Compound, Space group, Method, Result
LaNi2P4, "I4/mmm, no. 139", r2SCAN meta-GGA, interband ε2 (3 eV) 12; interband ε2 (5 eV) 8.6
ordered Hf0.5Ti0.5Al3, "P4/mmm, no. 123", r2SCAN meta-GGA, states at Fermi level with spin-orbit coupling 0.47 per eV per atom; cohesive energy with spin-orbit coupling 4.43 eV/atom
VCo2Pt6, "C2/m, no. 12", r2SCAN meta-GGA, states at Fermi level with spin-orbit coupling 0.75 per eV per atom; cohesive energy with spin-orbit coupling 5.24 eV/atom
Ba3Pd4Cu4, "I-43m, no. 217", r2SCAN meta-GGA, interband ε2 (3 eV) 11; interband ε2 (5 eV) 4.7